First-principles data

1. InGaZnO4 in a low-density amorphous state at 5.24 g/cm³, In atom (with a share of the trapped electrons; neighbours O at 2.09, 2.10, 2.30 and 2.31 Å; nearest metal In at 2.74 Å; 2.71 Å from the defect) at interstitial H (charge -1; as a hydroxyl; nearest metals Zn at 2.5 Å, In at 2.7 Å, In at 2.7 Å, Zn at 3.1 Å and In at 3.3 Å): HSE06 on r²SCAN geometries (remark: such values missed their lab check, which had only other elements; a learned potential made the glass; it may ionize in a larger cell; metals trap two of the electrons, and in HSE06 such forms are almost never as stable as charge +1; includes a lasting rearrangement of the glass) C_Q(¹¹⁵In) -330 MHz, asymmetry ηQ of the quadrupole coupling tensor 0.61